Calculated properties

Calculations on the Si atom adsorbed on the Si-terminated (112) surface of MoSi<sub>2</sub> (space group C11b) (most stable rearrangement of the surface atoms found with 1×1 periodicity) with RPBE + transition-state theory with r2SCAN vibrations (remark: the same calculation in r2SCAN missed its lab check on pure metals' adatoms; may depend on the cell's size; this form of the face wouldn't be stable in equilibrium) yield a log₁₀(D<sub>⊥</sub> / cm² s⁻¹) of the defect at 300 °C, perpendicular to [11-1] of -7.5. With RPBE + transition-state theory with r2SCAN vibrations, we obtain for the Si atom adsorbed on the Si-terminated (101) surface of WSi<sub>2</sub> (space group C11b) (ideal bulk truncation, energetically most favorable termination) (remark: the same calculation in r2SCAN missed its lab check on pure metals' adatoms; this ideal face wouldn't be stable in equilibrium) a log₁₀(D<sub>⊥</sub> / cm² s⁻¹) of the defect at 300 °C, perpendicular to [010] of -7.2.